We ran DFT (PBEsol) on tetragonal scheelite BiVO4 (space group I41/a) (+1.5% uniaxial strain along [110], other dimensions held) and found that its strain energy is 1.717 meV per atom and its σ_uniaxial (tensile > 0) is 3.358 GPa.